DFT results

According to r2SCAN on r2SCAN+rVV10 geometries, a surface Hf atom (bonded to 6 O, and to O of the adsorbate; 1.9 Å below the adsorbate-free surface's top heavy atom) beside intact adsorbed RuO4 on hydroxylated monoclinic HfO2(-111), with 2.3 terminal OH, 2.3 bridging OH and 2.3 H2O per nm² (coverage 0.76 per nm²) (remark: a bond of the surface opens) has a Q_Bader of Hf (ground state) of 2.67 e and a QTAIM charge of Hf in the presence of the core hole, including the hole's charge of 2.83 e.